Simulation summary

According to r2SCAN on HSE06 geometries, the tungsten–silicon complex (W_Hf–Si_Hf) in monoclinic HfO2 (charge 0, spin 1, about C1 symmetry, nucleus: Hf with 7 O at 2.03 to 2.30 Å, 3.32 Å from the atom with the most spin) (remark: hardly checked against measurements for such a metal; the isotropic part lacks core polarization) has an A_iso(¹⁷⁷Hf) of 9.74 MHz and a ¹⁷⁷Hf dipolar HFC A_dip (A∥ = A_iso + 2A_dip) of 0.29 MHz.